formula & system & functional & remark & bare-substrate work function [eV] \\
\hline
bare (111)-oriented aluminum surface & ordered monolayer of the thiol C12H10S (R-SH → RS* + ½ H2, R = biphenyl-4-yl), 4.15 molecules/nm², 2 per cell & optB88-vdW on rev-vdW-DF2 geometries & not checked against measurements; noisy by about 0.05 eV & 4.21 \\